Computed values

reaction MoF₆* + SiH₃* → MoF₅* + SiH₃F* on the Si-terminated Mo₅Si₃(110) surface
functional: RPBE//rev-vdW-DF2
remark: a lower path, on which other bonds change too, may exist; further bonds break past the saddle
E_act vs. separately adsorbed reactants: 1.47 eV